Formula	Case	Functional	Remark	Result
Si0.5Ge0.5(100)-(2×1) with one H per dimer atom	etch step Cl2(g) → Cl (on a further Ge) + Cl (on a further Si), with the surface's Si-Ge parted (the first reaction of Cl2 near the Si-Ge dimer bond of (*Ge)2(*GeH)SiH), bonded neighbors of one Ge in the initial state: H (1.54 Å), Si (2.40 Å), Si (2.41 Å), Si (2.44 Å), lateral cell area 1.22 nm²	transition-state theory on r2SCAN+rVV10	this method missed its lab check on barriers; another bond may react more easily; one random arrangement of the alloy	log10 of the reaction rate per free site (s⁻¹) from the gas at 1 Torr and 25 °C 1.0; log10 of the reaction rate per free site (s⁻¹) from the gas at 1 Torr and 250 °C 1.6; log10 of the reaction rate per free site (s⁻¹) from the gas at 1 Torr and 600 °C 2.1; log10 of the surface reaction rate constant in s⁻¹ at 25 °C, from the adsorbed state 7.1; log10 of the surface reaction rate constant in s⁻¹ at 250 °C, from the adsorbed state 9.2; log10 of the surface reaction rate constant in s⁻¹ at 600 °C, from the adsorbed state 10.3
Cl-covered Si(001)-2×1	reaction SiH3(g) + Cl* → SiH3Cl(g) (abstraction by a radical) at a surface Si atom, 2.36 nm² cell	transition-state theory on HSE06-D3(BJ)//r2SCAN+rVV10 with a ωB97M-V cluster correction	r2SCAN+rVV10 missed its lab check on barriers; a barrierless path may exist	log10 of the reaction rate per free site in s⁻¹ from the gas at 1 Torr and 400 °C 2.3; log10 of the reaction rate per free site in s⁻¹ from the gas at 1 Torr and 600 °C 2.7; log10 of the reaction rate per free site in s⁻¹ from the gas at 1 Torr and 800 °C 3.0; log10 of the reaction rate per free site in s⁻¹ from the gas at 1 Torr and 1000 °C 3.2
(001) SnF4 surface	ligand transfer F* + BCl3 → Cl* + BFCl2, which hands Cl to a top Sn atom (originally bonded to 6 F), surface area of 1.65 nm² per cell	transition-state theory on ωB97M-V//r2SCAN+rVV10	r2SCAN+rVV10 missed its lab check on barriers	log10 of the reaction rate per free site (s⁻¹) from the gas at 1 Torr and 150 °C -2.4; log10 of the reaction rate per free site (s⁻¹) from the gas at 1 Torr and 250 °C -1.8; log10 of the reaction rate per free site (s⁻¹) from the gas at 1 Torr and 350 °C -1.4; log10 of the surface reaction rate constant in s⁻¹ at 150 °C, from the adsorbed state 5.6; log10 of the surface reaction rate constant in s⁻¹ at 250 °C, from the adsorbed state 6.7; log10 of the surface reaction rate constant in s⁻¹ at 350 °C, from the adsorbed state 7.4
H-Ge(111) surface with each top Ge atom singly terminated	etch step (*Ge)3GeH + H2(g) → (*Ge)2GeH2 + *GeH (H2 breaking the Ge-Ge back bond), simulation cell of 1.25 nm²	transition-state theory on rev-vdW-DF2//r2SCAN+rVV10	r2SCAN+rVV10 missed its lab check on barriers	log10 of the reaction rate per free site in s⁻¹ from the gas phase at 1 Torr and 25 °C -39.6; log10 of the reaction rate per free site in s⁻¹ from the gas phase at 1 Torr and 250 °C -20.6; log10 of the reaction rate per free site in s⁻¹ from the gas phase at 1 Torr and 600 °C -10.5
hydroxylated α-quartz SiO2(0001) (9.7 geminal silanols/nm²)	etch step (*O)SiCl3 + HF(g) → *OH + SiCl3F(g) (HF breaking the last Si-O back bond; once the site has reacted with 1 HCl), simulation cell of 1.44 nm²	transition-state theory on RPBE//r2SCAN+rVV10	r2SCAN+rVV10 missed its lab check on barriers; a higher saddle may lie on the way	log10 of the reaction rate per free site in s⁻¹ from the gas phase at 1 Torr and 25 °C -20.0; log10 of the reaction rate per free site in s⁻¹ from the gas phase at 1 Torr and 250 °C -10.5; log10 of the reaction rate per free site in s⁻¹ from the gas phase at 1 Torr and 600 °C -5.4; log10 k (k in s⁻¹, reaction from the adsorbed state, 25 °C) -12.9
(01-12) InF3 surface	ligand transfer F* + BCl3 → Cl* + BFCl2, which hands Cl to a top In atom (originally bonded to 6 F; already with 1 Cl in place of as many F), surface area of 1.17 nm² per cell	transition-state theory on r2SCAN+rVV10	this method missed its lab check on barriers	log10 of the reaction rate per free site (s⁻¹) from the gas at 1 Torr and 350 °C 1.8; log10 of the surface reaction rate constant in s⁻¹ at 150 °C, from the adsorbed state 1.6; log10 of the surface reaction rate constant in s⁻¹ at 250 °C, from the adsorbed state 3.7; log10 of the surface reaction rate constant in s⁻¹ at 350 °C, from the adsorbed state 5.2
NH2/NH-terminated β-Si3N4(0001) (6.0 NH2/nm², 6.0 NH/nm²)	etch step (*N)2(*NH)SiF + HF(g) → (*N)2SiF2···*NH2 (HF adding across the Si-N back bond (to *NH); biaxially strained by +4%), simulation cell of 1.62 nm²	transition-state theory on HSE06-D3(BJ)//r2SCAN+rVV10 with a CCSD(T) cluster correction	r2SCAN+rVV10 missed its lab check on barriers; a higher saddle may lie on the way	log10 of the reaction rate per free site in s⁻¹ from the gas phase at 1 Torr and 250 °C -5.4; log10 of the reaction rate per free site in s⁻¹ from the gas phase at 1 Torr and 600 °C -2.3; log10 k (k in s⁻¹, reaction from the adsorbed state, 25 °C) -11.7; log10 k (k in s⁻¹, reaction from the adsorbed state, 250 °C) -1.3; log10 k (k in s⁻¹, reaction from the adsorbed state, 600 °C) 4.2
Ge(001)-2x1:Cl	reaction GeH4(g) + Cl* → H* + GeH3Cl(g) (exchange with a surface group; the two bonds swap partners) at a surface Sn atom next to Ge, A = 2.56 nm² per surface cell	transition-state theory on ωB97M-V//r2SCAN+rVV10 with a CCSD(T) cluster correction	not checked against measurements	log10 of the reaction rate per free site in s⁻¹ from the gas at 1 Torr and 300 °C -8.9; log10 of the reaction rate per free site in s⁻¹ from the gas at 1 Torr and 400 °C -7.2; log10 of the reaction rate per free site in s⁻¹ from the gas at 1 Torr and 500 °C -5.8; log10 of the surface reaction rate constant in s⁻¹, starting from the adsorbed state, at 300 °C -0.8; log10 of the surface reaction rate constant in s⁻¹, starting from the adsorbed state, at 400 °C 1.1
2×1 reconstruction of the clean Si(001) surface	reaction SiH3CH3(g) → SiH2CH3* + H* (dissociative adsorption; SiH2CH3 goes to the Sb atom and H to the Si atom) at the two atoms of one dimer (bare Si and bare Sb), A = 2.36 nm² per surface cell	transition-state theory on r2SCAN+rVV10	this method missed its lab check on barriers	log10 of the reaction rate per free site in s⁻¹ from the gas at 1 Torr and 400 °C -0.6; log10 of the reaction rate per free site in s⁻¹ from the gas at 1 Torr and 600 °C 0.1; log10 of the reaction rate per free site in s⁻¹ from the gas at 1 Torr and 800 °C 0.5; log10 of the reaction rate per free site in s⁻¹ from the gas at 1 Torr and 1000 °C 0.9; log10 of the surface reaction rate constant in s⁻¹, starting from the adsorbed state, at 400 °C 7.1; log10 of the surface reaction rate constant in s⁻¹, starting from the adsorbed state, at 600 °C 8.3
m-ZrO2(-111) surface hydroxylated with 4.5 bridge-bonded OH per nm²	reaction O-Zr(NEtMe)3* + H2O → O-Zr(NEtMe)2(OH)* + HNEtMe (co-reactant's ligand exchange; following O-H* + Zr(NEtMe)4 → O-Zr(NEtMe)3* + HNEtMe; the grafted Zr is bonded to two O of the surface), A = 1.33 nm² per surface cell	transition-state theory on rev-vdW-DF2//r2SCAN+rVV10	r2SCAN+rVV10 missed its lab check on barriers; the barrier may be largely the molecule's release from another site	log10 of the reaction rate per free site in s⁻¹ from the gas at 1 Torr and 200 °C 2.9; log10 of the reaction rate per free site in s⁻¹ from the gas at 1 Torr and 300 °C 2.6; log10 of the reaction rate per free site in s⁻¹ from the gas at 1 Torr and 400 °C 2.5; log10 of the surface reaction rate constant in s⁻¹, starting from the adsorbed state, at 100 °C 1.4; log10 of the surface reaction rate constant in s⁻¹, starting from the adsorbed state, at 200 °C 3.9; log10 of the surface reaction rate constant in s⁻¹, starting from the adsorbed state, at 300 °C 5.4
bare rutile TiO2(110)	etch step Cl2(g) → Cl (on 1 O) + Cl (on 1 Ti) (Cl2 breaking its Cl-Cl bond), 1.15 nm² cell	transition-state theory on ωB97M-V//r2SCAN+rVV10	not checked against measurements; sensitive to the slab's thickness	log10 of the reaction rate per free site (s⁻¹) from the gas at 1 Torr and 25 °C -9.1; log10 of the reaction rate per free site (s⁻¹) from the gas at 1 Torr and 250 °C -4.4; log10 of the reaction rate per free site (s⁻¹) from the gas at 1 Torr and 600 °C -1.8; log10 of the surface reaction rate constant in s⁻¹ at 25 °C, from the adsorbed state -8.3; log10 of the surface reaction rate constant in s⁻¹ at 250 °C, from the adsorbed state 0.2; log10 of the surface reaction rate constant in s⁻¹ at 600 °C, from the adsorbed state 4.8
clean GaAs(001)-β2(2×4)	reaction GaCl3(g) → GaCl2* + Cl* (dissociative adsorption; GaCl2 goes to the Ga atom and Cl to the As atom) at a threefold atom at the trench's edge and the dimer atom that it bears (bare Ga and bare As), 2.55 nm² cell	transition-state theory on r2SCAN+rVV10	this method missed its lab check on barriers; one fragment hasn't reached its own site	log10 of the reaction rate per free site in s⁻¹ from the gas at 1 Torr and 550 °C 0.1; log10 of the reaction rate per free site in s⁻¹ from the gas at 1 Torr and 700 °C 0.4; log10 of the surface reaction rate constant in s⁻¹, starting from the adsorbed state, at 400 °C -0.5; log10 of the surface reaction rate constant in s⁻¹, starting from the adsorbed state, at 550 °C 2.0; log10 of the surface reaction rate constant in s⁻¹, starting from the adsorbed state, at 700 °C 3.8